First-principles data

HSE06 on r2SCAN geometries run on non-crystalline In–Ga–Zn oxide with [In]:[Ga]:[Zn] = 1:3:6, Zn atom (bonded to 4 O; 3.49 Å from the defect) at interstitial H (charge -1; as H on metal; nearest metals Ga at 1.6 Å, Zn at 1.9 Å, Ga at 2.5 Å, Zn at 3.2 Å and Zn at 3.5 Å) (remark: such values missed their lab check; a learned potential made the glass; usually not the lowest form at this charge) finished: C_Q(⁶⁷Zn) = 24.4 MHz